Relaxed structures from a DFT study of P on Sb's site in GaAlSb2 (P-4m2)

They can include metastable forms and reference structures, such as a clean host or a free molecule. Learned potentials proposed many of the starting structures, and made any amorphous part.

A periodic cell (Al12Ga12PSb23), relaxed in r2SCAN+rVV10:
48
Lattice="-4.3383 -8.6766 -6.1288 4.3383 -8.6766 6.1288 -8.6766 4.3383 6.1288" pbc="T T T"
Ga -4.331 -8.524 -6.002
Al -6.306 -6.505 -3.197
Al -2.35 -6.517 -3.204
Al -2.167 -10.869 -3.046
Sb -2.202 -8.652 -1.577
Sb -6.473 -8.639 -1.578
Sb -6.474 -4.373 -1.578
Sb -2.201 -4.375 -1.579
Sb -2.129 -13.038 -1.479
Ga -8.656 -8.656 -0.038
Ga -4.339 -8.687 -0.003
Ga -8.653 -4.356 -0.036
Ga -4.344 -4.341 -0.003
Ga 0.013 -13.172 0.131
P 0.007 -15.189 1.522
Sb -4.323 -10.853 1.523
Sb 0.023 -10.876 1.524
Sb -8.682 -6.51 1.513
Sb -4.356 -6.519 1.527
Sb 0.001 -6.51 1.508
Sb -8.737 -2.189 1.504
Sb -4.362 -2.17 1.519
Sb -0.01 -2.14 1.523
Al -6.495 -10.846 3.069
Al -2.148 -10.843 3.07
Al -6.531 -6.531 3.088
Al -2.173 -6.505 3.057
Al -6.554 -2.175 3.054
Al -2.184 -2.167 3.069
Sb -6.535 -12.989 4.644
Sb -6.534 -8.705 4.646
Sb -2.164 -8.67 4.603
Sb -6.504 -4.342 4.597
Sb -2.169 -4.34 4.602
Sb -6.51 -0.001 4.589
Sb 2.201 -8.636 4.652
Ga -4.336 -8.681 6.131
Ga -0.002 -8.658 6.144
Ga -8.694 -4.349 6.094
Ga -4.336 -4.339 6.137
Ga 0.004 -4.346 6.128
Ga -8.696 0.008 6.099
Sb -4.32 -2.15 7.633
Sb -4.314 -6.51 7.661
Sb 0.063 -6.494 7.678
Al -6.481 -6.481 9.227
Al -2.142 -6.484 9.22
Al -6.497 -2.159 9.188

A periodic cell (Al12Ga12PSb23, charge +2), relaxed in r2SCAN+rVV10 with forces of up to 0.18 eV/Å left:
48
Lattice="-4.3383 -8.6766 -6.1288 4.3383 -8.6766 6.1288 -8.6766 4.3383 6.1288" pbc="T T T"
Al -2.133 -10.899 -2.958
Al -6.9 -6.5 -2.776
Al -2.361 -6.494 -2.76
Sb -6.507 -8.718 -1.468
Sb -6.489 -4.276 -1.468
Sb -2.021 -13.072 -1.397
Sb -2.156 -8.734 -1.414
Sb -2.164 -4.251 -1.414
Ga -8.779 -4.408 -0.107
Ga -4.288 -12.987 -0.025
Ga -4.337 -8.676 0.074
Ga 0.029 -8.713 0.1
Ga -4.34 -4.317 0.086
Ga 0.006 -4.285 0.119
Ga -12.774 -4.238 0.112
Sb -9.14 -2.164 1.293
Sb -4.329 -10.862 1.53
Sb -8.761 -6.516 1.466
Sb -4.324 -6.497 1.545
Sb 0.083 -10.906 1.615
Sb 0.032 -6.506 1.586
Sb -4.504 -2.147 1.577
Sb 0.012 -2.096 1.642
Al -6.534 -10.853 2.992
Al -2.153 -10.843 3.046
Al -6.567 -6.451 2.954
Al -2.156 -6.505 3.088
Al 2.206 -6.511 3.13
Al -6.741 -2.164 3.098
Al -2.247 -2.16 3.068
Sb -6.525 -13.075 4.437
Sb -6.506 -8.628 4.433
Sb -2.128 -8.693 4.591
Sb -6.582 -4.353 4.573
Sb -2.145 -4.325 4.591
Sb -6.613 0.021 4.579
Sb 2.312 -8.63 4.735
Ga -4.384 -8.623 5.973
Ga 0.051 -8.723 6.117
Ga -4.354 -4.328 6.06
Ga -4.422 -0.034 6.105
Ga -8.421 -8.779 6.234
P -7.703 -10.841 7.386
Sb -4.381 -6.518 7.554
Sb -0.003 -6.518 7.567
Sb -4.377 -2.196 7.614
Al -2.213 -6.568 9.072
Al -6.409 -6.446 9.273

A periodic cell (Al12Ga12PSb23, charge -2), relaxed in r2SCAN+rVV10 with forces of up to 0.12 eV/Å left:
48
Lattice="-4.3383 -8.6766 -6.1288 4.3383 -8.6766 6.1288 -8.6766 4.3383 6.1288" pbc="T T T"
Ga -4.373 -8.57 -5.959
Al -6.314 -6.565 -3.197
Al -2.386 -6.552 -3.229
Al -2.18 -10.905 -3.038
Sb -6.475 -8.665 -1.556
Sb -2.223 -8.667 -1.584
Sb -6.434 -4.397 -1.603
Sb -2.151 -4.391 -1.646
Sb -2.006 -13.04 -1.44
Ga -8.65 -4.36 -0.09
Ga -4.255 -13.028 -0.016
Ga -8.641 -8.679 -0.014
Ga -4.345 -8.705 0.025
Ga -0.059 -8.635 -0.022
Ga -4.263 -4.358 -0.015
Ga 0.165 -13.186 0.273
P -0.029 -15.285 1.523
Sb -4.329 -10.871 1.529
Sb -0.003 -10.801 1.463
Sb -8.713 -6.502 1.48
Sb -4.383 -6.53 1.523
Sb -0.007 -6.492 1.488
Sb -8.768 -2.207 1.467
Sb -4.38 -2.181 1.504
Sb -0.014 -2.158 1.5
Al -2.179 -6.528 3.042
Al -6.581 -2.184 3.032
Al -6.521 -10.853 3.051
Al -2.131 -10.842 3.059
Al 2.148 -10.811 3.065
Al -6.563 -6.555 3.065
Al 2.158 -6.483 3.081
Al -2.189 -2.172 3.053
Sb -6.579 -13.004 4.632
Sb -6.509 -8.71 4.602
Sb -2.148 -8.682 4.605
Sb 2.194 -8.649 4.65
Sb -6.542 -4.355 4.577
Sb -2.135 -4.355 4.587
Sb -6.485 -0.017 4.569
Ga -4.324 -8.684 6.121
Ga -4.335 -4.354 6.093
Ga -8.661 0.005 6.101
Ga 0.002 -8.663 6.16
Sb -4.343 -6.503 7.639
Sb -4.36 -2.191 7.618
Sb 0.055 -6.498 7.668
Al -2.163 -6.497 9.202

A periodic cell (Al24Ga24PSb47), relaxed in r2SCAN+rVV10:
96
Lattice="8.6766 0 -12.2576 4.3383 13.0149 -6.1288 8.6766 4.3383 12.2576" pbc="T T T"
Al 10.842 10.846 -15.312
Sb 10.845 8.667 -13.78
Sb 10.877 13.052 -13.828
Sb 15.153 13.058 -13.828
Ga 13.016 8.672 -12.256
Ga 13.016 13.01 -12.265
Ga 8.676 8.647 -12.248
Ga 8.681 0.166 -12.135
Ga 8.679 4.171 -12.136
P 8.679 2.169 -10.737
Sb 8.682 6.453 -10.732
Sb 13.027 6.502 -10.734
Sb 8.673 10.845 -10.735
Sb 13.014 10.845 -10.735
Sb 17.365 15.2 -10.724
Al 6.708 2.17 -9.328
Al 10.652 2.168 -9.335
Al 6.515 6.509 -9.189
Al 10.852 6.504 -9.191
Al 10.842 10.845 -9.196
Al 6.499 10.873 -9.171
Al 15.186 10.851 -9.195
Sb 6.54 4.305 -7.704
Sb 10.81 4.298 -7.706
Sb 6.508 8.683 -7.653
Sb 10.846 8.677 -7.653
Sb 15.193 8.68 -7.654
Sb 6.478 13.049 -7.613
Sb 10.85 13.012 -7.65
Sb 15.185 13.016 -7.642
Ga 4.365 0.006 -6.153
Ga 4.366 4.336 -6.157
Ga 12.988 4.318 -6.167
Ga 8.677 4.34 -6.138
Ga 4.34 8.714 -6.12
Ga 8.678 8.678 -6.127
Ga 13.019 8.673 -6.131
Ga 8.677 13.014 -6.132
Ga 13.017 13.002 -6.114
Ga 17.355 13.014 -6.117
Sb 4.344 2.171 -4.616
Sb 8.684 2.168 -4.611
Sb 4.337 6.512 -4.611
Sb 8.675 6.505 -4.609
Sb 13.005 6.489 -4.629
Sb 8.678 10.845 -4.601
Sb 13.031 10.828 -4.583
Sb 17.359 10.84 -4.597
Sb 4.334 10.904 -4.595
Sb 12.986 15.18 -4.6
Sb 17.344 15.186 -4.599
Al 2.177 2.17 -3.067
Al 6.515 2.167 -3.068
Al 10.849 2.171 -3.06
Al 6.504 6.505 -3.068
Al 10.847 6.505 -3.067
Al 15.171 6.5 -3.07
Al 10.848 10.844 -3.059
Al 6.506 10.851 -3.057
Al 15.167 15.184 -3.061
Al 2.165 6.481 -3.043
Al 15.207 10.823 -3.03
Sb 2.139 4.306 -1.482
Sb 6.508 4.336 -1.523
Sb 10.851 4.34 -1.515
Sb 15.218 4.37 -1.476
Sb 15.218 8.64 -1.484
Sb 6.507 8.674 -1.525
Sb 10.855 8.673 -1.52
Sb 10.844 13.021 -1.522
Sb 15.183 13.012 -1.516
Ga 4.337 4.329 -0.002
Ga 8.678 4.337 0.005
Ga 13.021 4.346 0.009
Ga 8.68 8.679 -0.002
Ga 13.025 8.671 0.005
Ga 8.655 13.05 -0.028
Ga 13.012 13.016 0.009
Sb 4.267 2.163 1.523
Sb 8.709 6.511 1.525
Sb 13.088 6.511 1.538
Sb 13.018 10.845 1.528
Sb 8.667 10.868 1.5
Sb 13.016 15.189 1.53
Al 6.458 2.169 3.061
Al 6.527 6.51 3.062
Al 10.893 6.513 3.066
Al 10.838 10.863 3.055
Al 10.863 15.212 3.093
Sb 6.507 4.338 4.602
Sb 10.854 4.344 4.605
Sb 10.854 8.687 4.599
Sb 10.847 13.027 4.612
Ga 8.68 4.34 6.128
Ga 8.686 8.674 6.13
Sb 8.676 6.506 7.656

A periodic cell (Al12Ga12PSb23), relaxed in HSE06:
48
Lattice="-4.3383 -8.6766 -6.1288 4.3383 -8.6766 6.1288 -8.6766 4.3383 6.1288" pbc="T T T"
Ga -4.331 -8.526 -5.998
Al -6.303 -6.504 -3.196
Al -2.35 -6.518 -3.207
Al -2.164 -10.869 -3.045
Sb -2.2 -8.65 -1.583
Sb -6.477 -8.641 -1.585
Sb -6.472 -4.372 -1.584
Sb -2.204 -4.377 -1.586
Sb -2.132 -13.04 -1.486
Ga -8.657 -8.659 -0.034
Ga -4.341 -8.685 -0.005
Ga -8.655 -4.354 -0.038
Ga -4.344 -4.343 0.001
Ga -0.022 -4.328 -0.032
Ga 0.011 -13.17 0.129
P 0.006 -15.187 1.526
Sb -4.324 -10.85 1.527
Sb 0.026 -10.878 1.532
Sb -8.682 -6.508 1.517
Sb -4.353 -6.521 1.535
Sb 0 -6.508 1.512
Sb -8.734 -2.191 1.512
Sb -4.363 -2.167 1.523
Sb -0.008 -2.143 1.532
Al -6.493 -10.846 3.07
Al -2.148 -10.843 3.068
Al -6.531 -6.531 3.085
Al -2.171 -6.505 3.059
Al -6.552 -2.174 3.055
Al -2.184 -2.168 3.067
Sb -6.539 -12.991 4.637
Sb -6.533 -8.704 4.64
Sb -2.168 -8.671 4.596
Sb 2.203 -8.635 4.646
Sb -6.508 -4.344 4.59
Sb -2.167 -4.339 4.597
Sb -6.509 0 4.583
Ga -4.336 -8.683 6.135
Ga -0.004 -8.656 6.141
Ga -8.695 -4.351 6.099
Ga -4.337 -4.337 6.135
Ga 0.004 -4.348 6.132
Sb -4.317 -2.152 7.641
Sb -4.314 -6.507 7.665
Sb 0.066 -6.496 7.687
Al -6.479 -6.481 9.228
Al -2.142 -6.484 9.217
Al -6.497 -2.159 9.186

A periodic cell (Al12Ga12PSb23, charge +2), relaxed in HSE06:
48
Lattice="-4.3383 -8.6766 -6.1288 4.3383 -8.6766 6.1288 -8.6766 4.3383 6.1288" pbc="T T T"
Al -2.136 -10.905 -2.965
Al -2.35 -6.499 -2.767
Al -6.943 -6.505 -2.75
Sb -6.507 -8.726 -1.468
Sb -6.494 -4.273 -1.47
Sb -2.02 -13.072 -1.399
Sb -2.155 -8.743 -1.426
Sb -2.162 -4.253 -1.425
Ga -8.784 -4.418 -0.11
Ga -4.291 -12.984 -0.029
Ga -4.335 -8.674 0.071
Ga 0.03 -8.703 0.093
Ga -4.34 -4.318 0.082
Ga 0.004 -4.294 0.114
Ga -12.774 -4.247 0.111
Sb -9.127 -2.165 1.277
Sb -4.324 -10.863 1.532
Sb -8.756 -6.519 1.475
Sb -4.329 -6.495 1.549
Sb 0.08 -10.896 1.612
Sb 0.033 -6.508 1.594
Sb -4.501 -2.151 1.58
Sb 0.009 -2.105 1.637
Al -6.53 -10.851 2.987
Al -2.151 -10.838 3.048
Al -6.566 -6.458 2.962
Al -2.158 -6.506 3.087
Al 2.21 -6.509 3.129
Al -6.722 -2.164 3.118
Al -2.244 -2.166 3.068
Sb -6.526 -13.066 4.436
Sb -6.507 -8.636 4.434
Sb -2.129 -8.69 4.594
Sb -6.577 -4.359 4.572
Sb -2.15 -4.331 4.59
Sb -6.611 0.027 4.58
Sb 2.312 -8.628 4.731
Ga -4.387 -8.614 5.972
Ga 0.049 -8.724 6.119
Ga -4.354 -4.324 6.064
Ga -4.421 -0.028 6.108
Ga -8.42 -8.769 6.233
P -7.692 -10.841 7.381
Sb -4.377 -6.514 7.564
Sb -0.018 -6.514 7.568
Sb -4.375 -2.189 7.617
Al -2.215 -6.561 9.082
Al -6.414 -6.443 9.27

A periodic cell (Al12Ga12PSb23, charge -2), relaxed in HSE06 with forces of up to 0.12 eV/Å left:
48
Lattice="-4.3383 -8.6766 -6.1288 4.3383 -8.6766 6.1288 -8.6766 4.3383 6.1288" pbc="T T T"
Ga -4.385 -8.566 -5.951
Al -6.315 -6.576 -3.191
Al -2.38 -6.549 -3.228
Al -2.174 -10.901 -3.036
Sb -2.16 -4.384 -1.654
Sb -6.481 -8.674 -1.557
Sb -2.224 -8.668 -1.59
Sb -6.445 -4.392 -1.614
Sb -2.02 -13.04 -1.451
Ga -8.658 -4.363 -0.089
Ga -4.265 -13.031 -0.018
Ga -8.646 -8.683 -0.011
Ga -4.346 -8.702 0.023
Ga -0.067 -8.642 -0.014
Ga -4.274 -4.358 -0.021
Ga 0.178 -13.189 0.265
P -0.029 -15.288 1.534
Sb -4.328 -10.869 1.532
Sb -0.003 -10.803 1.478
Sb -8.708 -6.505 1.49
Sb -4.368 -6.527 1.531
Sb 0.001 -6.497 1.494
Sb -8.762 -2.209 1.473
Sb -4.374 -2.182 1.512
Sb -0.006 -2.152 1.51
Al -6.514 -10.851 3.048
Al -2.169 -6.532 3.043
Al -6.577 -2.185 3.033
Al -2.18 -2.171 3.05
Al -2.131 -10.835 3.055
Al 2.153 -10.807 3.061
Al -6.551 -6.547 3.058
Al 2.161 -6.487 3.083
Sb -6.583 -12.999 4.629
Sb -6.497 -8.703 4.577
Sb -2.153 -8.684 4.601
Sb 2.188 -8.65 4.645
Sb -6.55 -4.353 4.577
Sb -2.145 -4.355 4.576
Sb -6.486 -0.018 4.559
Ga -4.328 -8.685 6.121
Ga -4.343 -4.353 6.092
Ga -8.663 0.005 6.1
Ga -0.003 -8.665 6.159
Sb -4.338 -6.502 7.644
Sb -4.356 -2.194 7.628
Sb 0.055 -6.502 7.676
Al -2.162 -6.494 9.206

A periodic cell (Al12Ga12PSb23), relaxed in DD-RSH-CAM:
48
Lattice="-4.3383 -8.6766 -6.1288 4.3383 -8.6766 6.1288 -8.6766 4.3383 6.1288" pbc="T T T"
Ga -4.331 -8.526 -5.998
Al -6.304 -6.504 -3.196
Al -2.351 -6.518 -3.207
Al -2.165 -10.869 -3.045
Sb -2.2 -8.65 -1.592
Sb -6.476 -8.64 -1.593
Sb -6.472 -4.372 -1.593
Sb -2.204 -4.377 -1.595
Sb -2.132 -13.04 -1.495
Ga -8.657 -8.659 -0.034
Ga -4.34 -8.685 -0.005
Ga -8.654 -4.354 -0.038
Ga -4.344 -4.343 0.001
Ga -0.021 -4.328 -0.032
Ga 0.011 -13.17 0.129
P 0.006 -15.187 1.535
Sb -4.324 -10.85 1.536
Sb 0.026 -10.878 1.541
Sb -8.683 -6.508 1.526
Sb -4.354 -6.521 1.544
Sb 0 -6.508 1.521
Sb -8.735 -2.191 1.52
Sb -4.363 -2.167 1.532
Sb -0.008 -2.143 1.54
Al -6.493 -10.846 3.07
Al -2.148 -10.843 3.068
Al -6.531 -6.531 3.085
Al -2.171 -6.505 3.058
Al -6.552 -2.174 3.055
Al -2.184 -2.168 3.067
Sb -6.538 -12.991 4.628
Sb -6.532 -8.704 4.631
Sb -2.167 -8.671 4.587
Sb 2.203 -8.635 4.637
Sb -6.507 -4.344 4.582
Sb -2.167 -4.339 4.588
Sb -6.509 0 4.574
Ga -4.336 -8.683 6.135
Ga -0.004 -8.656 6.141
Ga -8.695 -4.351 6.099
Ga -4.337 -4.337 6.135
Ga 0.004 -4.348 6.132
Sb -4.317 -2.152 7.65
Sb -4.314 -6.507 7.674
Sb 0.066 -6.496 7.696
Al -6.479 -6.48 9.228
Al -2.142 -6.485 9.217
Al -6.497 -2.159 9.186

A periodic cell (Al12Ga12PSb23, charge +2), relaxed in DD-RSH-CAM:
48
Lattice="-4.3383 -8.6766 -6.1288 4.3383 -8.6766 6.1288 -8.6766 4.3383 6.1288" pbc="T T T"
Al -2.137 -10.908 -2.964
Al -6.92 -6.503 -2.767
Al -2.354 -6.499 -2.763
Sb -6.503 -8.723 -1.478
Sb -6.488 -4.274 -1.478
Sb -2.017 -13.072 -1.403
Sb -2.152 -8.745 -1.431
Sb -2.16 -4.25 -1.431
Ga -8.782 -4.412 -0.109
Ga -4.29 -12.984 -0.03
Ga -4.334 -8.674 0.07
Ga 0.032 -8.705 0.096
Ga -4.337 -4.315 0.084
Ga 0.006 -4.29 0.116
Ga -12.776 -4.243 0.119
Sb -9.128 -2.166 1.299
Sb -4.327 -10.863 1.538
Sb -8.759 -6.518 1.477
Sb 0.079 -10.898 1.62
Sb -4.327 -6.495 1.555
Sb 0.034 -6.507 1.598
Sb -4.507 -2.15 1.591
Sb 0.007 -2.101 1.647
Al -6.533 -10.852 2.989
Al -2.153 -10.839 3.047
Al -6.568 -6.456 2.958
Al -2.156 -6.507 3.088
Al 2.209 -6.509 3.13
Al -6.733 -2.164 3.11
Al -2.248 -2.165 3.066
Sb -6.529 -13.068 4.43
Sb -6.511 -8.634 4.428
Sb -2.127 -8.691 4.59
Sb -6.579 -4.357 4.562
Sb -2.15 -4.329 4.583
Sb -6.612 0.025 4.57
Sb 2.316 -8.627 4.727
Ga -4.388 -8.621 5.975
Ga 0.052 -8.728 6.118
Ga -4.356 -4.324 6.061
Ga -4.421 -0.029 6.104
Ga -8.423 -8.773 6.24
P -7.699 -10.841 7.393
Sb -4.38 -6.516 7.566
Sb -0.014 -6.516 7.57
Sb -4.376 -2.191 7.622
Al -2.215 -6.562 9.077
Al -6.413 -6.441 9.271

A periodic cell (Al12Ga12PSb23, charge -2), relaxed in DD-RSH-CAM:
48
Lattice="-4.3383 -8.6766 -6.1288 4.3383 -8.6766 6.1288 -8.6766 4.3383 6.1288" pbc="T T T"
Ga -4.389 -8.558 -5.955
Al -6.313 -6.577 -3.193
Al -2.38 -6.544 -3.23
Al -2.17 -10.904 -3.034
Sb -2.157 -4.386 -1.661
Sb -6.48 -8.672 -1.568
Sb -2.235 -8.667 -1.603
Sb -6.441 -4.396 -1.621
Sb -2.014 -13.041 -1.451
Ga -8.658 -4.362 -0.094
Ga -4.266 -13.031 -0.017
Ga -8.64 -8.683 -0.006
Ga -4.35 -8.7 0.026
Ga -0.073 -8.648 -0.025
Ga -4.271 -4.359 -0.019
P -0.028 -15.281 1.541
Sb -4.328 -10.867 1.539
Sb -0.003 -10.808 1.489
Sb -8.71 -6.501 1.494
Sb -4.371 -6.527 1.542
Sb 0.002 -6.503 1.5
Sb -8.765 -2.212 1.48
Sb -4.378 -2.182 1.519
Sb -0.006 -2.145 1.52
Al -6.515 -10.851 3.047
Al -2.17 -6.532 3.043
Al -6.58 -2.183 3.034
Al -2.134 -10.838 3.059
Al 2.157 -10.809 3.064
Al -6.556 -6.55 3.058
Al 2.163 -6.485 3.084
Al -2.184 -2.169 3.05
Sb -6.589 -12.999 4.621
Sb -6.49 -8.705 4.57
Sb -2.154 -8.684 4.591
Sb 2.182 -8.649 4.637
Sb -6.552 -4.353 4.568
Sb -2.144 -4.354 4.568
Sb -6.478 -0.019 4.554
Ga -4.324 -8.686 6.125
Ga -4.343 -4.354 6.091
Ga -8.657 0.007 6.098
Ga -0.008 -8.665 6.16
Ga -8.488 -8.851 6.388
Sb -4.357 -2.196 7.636
Sb -4.337 -6.502 7.653
Sb 0.056 -6.503 7.684
Al -2.16 -6.496 9.208
